{"formula": "As2 Pd1 S3 Sc6", "sg": "C2/m", "xc": "r2SCAN meta-GGA", "mean interband ε2 from 800 to 2500 nm": 26}
{"formula": "Ga3 Ir2 Rh1 Zr3", "sg": "P-62m", "xc": "r2SCAN meta-GGA", "mean interband ε2 from 800 to 2500 nm": 28}